HSE06 on r2SCAN geometries predicts that an O atom (bonded to 2 In, 1 Ga and 1 Zn; 3.12 Å from the defect) at an O vacancy holding one H (charge -1; as H on metal; the missing O was bonded to 1 In, 1 Ga and 1 Zn; nearest metals In at 1.7 Å, Ga at 1.8 Å, Zn at 2.1 Å, Zn at 2.8 Å and Ga at 3.1 Å) in amorphous InGaZnO4 generated with a cooling rate of 3 K/ps (remark: such values missed their lab check; a learned potential made the glass; metals trap two of the electrons, and in HSE06 such forms are almost never as stable as charge +1) has a ¹⁷O quadrupolar coupling constant C_Q of -2.42 MHz.